DFT results

BiTlS₂ (R3̄m) (-3.6% axial strain in the [112̄0] direction) was studied in PET-OMat-S (machine-learned potential), where its lowest zone-center optical phonon frequency (negative if imaginary) equals 37.94 1/cm.

CuAlTi₂ (P4/mmm) was studied in EAM (force field), where its lowest zone-center optical phonon frequency (negative if imaginary) equals 138.9 1/cm.

Within rigid-ion Morse (force field), ordered Sn₀.₇₅Si₀.₂₅O₂ (Immm) is found to have a lowest zone-center optical phonon frequency (negative if imaginary) of 129.7 1/cm.

Within MACE-MPA-0 (machine-learned potential), AlCo₂Sb (Pmn2₁) is found to have a lowest zone-center optical phonon frequency (negative if imaginary) of 90.27 1/cm.

CdZnO2 (R3m) (+1.5% biaxial strain in the (10-10) plane) was studied in PET-MAD-S 1.6 (machine-learned potential), where its lowest zone-center optical phonon frequency (negative if imaginary) equals 60.93 1/cm.

LiAsF₄ (C2/m) was studied in PBE+D3(BJ), where its lowest zone-center optical phonon frequency (negative if imaginary) equals -238.7 1/cm, its average ε∞ equals 2.742 and its long-wavelength index of refraction (isotropic average) equals 1.656.

TaRuBa₂O₆ (Fm3̄m) was studied in MACE-MPA-0 (machine-learned potential), where its lowest zone-center optical phonon frequency (negative if imaginary) equals 116.0 1/cm.

wurtzite BN was studied in PET-OMAD-S (machine-learned potential), where its lowest zone-center optical phonon frequency (negative if imaginary) equals 446.9 1/cm.

Within PET-OMat-S (machine-learned potential), AuCu5Sn6 (P-3m1) is found to have a lowest zone-center optical phonon frequency (negative if imaginary) of 39.86 1/cm.

Within PET-OMAD-S (machine-learned potential), WMo2N3 (P-3m1) is found to have a lowest zone-center optical phonon frequency (negative if imaginary) of 80.90 1/cm.

Within PET-OMat-S+D3(BJ) (machine-learned potential), Mg₅S₂Se₂Te (R3m) is found to have a lowest zone-center optical phonon frequency (negative if imaginary) of 30.80 1/cm.

Ca₂OsAgO₆ (Fm3̄m) was studied in MACE-MPA-0 (machine-learned potential), where its lowest zone-center optical phonon frequency (negative if imaginary) equals -266.3 1/cm.